Ge on Si's site near the interface of SiO2 on Si0.75Ge0.25(001) strained to Si, within a-SiO₂, 5.8 Å beyond interface 1, first shell of 4 O / r2SCAN (remark: one site in one model; shallow levels aren't counted) / stable charge from the valence band maximum to the conduction band minimum of Si₀.₇₅Ge₀.₂₅ 0.00 e